DFT results

CsTlAs (C2/m) | r2SCAN+rVV10 | atomic volume: 37 Å^3/atom
Np₃PaCs₂O₁₂ (P-1) | DFT (r2SCAN) | atomic volume: 19 Å^3/atom
La₃SbSe₂ (P-3m1) | r2SCAN+rVV10 | atomic volume: 30 Å^3/atom
ZrCs₃OF₅ (I4mm) | DFT (r2SCAN) | atomic volume: 23 Å^3/atom
Ti₃CrSe₈ (R-3m) | r2SCAN+rVV10 | atomic volume: 22 Å^3/atom
C₁₁H₁₁BrN₂O₂ (P2₁) | r2SCAN+rVV10 | atomic volume: 10 Å^3/atom
C₁₅H₉Br₂NO₃ (P-1) | r2SCAN+rVV10 | atomic volume: 11 Å^3/atom
Y2Pd3Al5 (Cmc21) | DFT (r2SCAN) | atomic volume: 18 Å^3/atom